First-principles data

Q: What does r2SCAN+rVV10 with HSE06 band edges give for SiO$_2$(110) [I$\bar{4}$2d] deposited on InOF(011)?
A: The valence band offset ΔE$_v$ (positive if lower in the substrate) is -0.79 eV and the conduction band offset ΔE$_c$ (positive if lower in the substrate) is 3.89 eV.

Q: What does r²SCAN give for ScCu2Ga on AlGaAs2(001)?
A: The interfacial energy is 0.19 J/m2.

Task: estimate the r2SCAN+rVV10 with HSE06 band edges result for Fd-3m MgAl2O4(100) on P4mm PbTiO3(100).
Answer: valence band offset ΔE$_v$ (positive if lower in the substrate) -1.62 eV and conduction band offset ΔE$_c$ (positive if lower in the substrate) 2.79 eV

Q: What does r²SCAN give for Fe interstitial at the rough Si(001)/SiO$_2$ interface (1.69×10¹⁴/cm²) (remark: a nearly equal site gives another shift; an idealized interface; this method failed its lab check)?
A: The impurity energy at the interface relative to the Si interior is 0.05 eV and the upward shift of the SiO$_2$ band edges relative to silicon caused by the dopant is -0.08 eV.